Calculated properties

According to LAK on r²SCAN geometries, a Ga atom (bonded to 4 O; 3.92 Å from the defect) at interstitial H (charge -1; as H on metal; nearest metals Zn at 1.8 Å, Ga at 1.8 Å, In at 2.1 Å, In at 2.7 Å and Zn at 3.1 Å) in non-crystalline InGaZnO₄ (remark: such values missed their lab check; a learned potential made the glass; usually not the lowest form at this charge) has a ⁷¹Ga quadrupolar coupling constant C_Q of -11.2 MHz.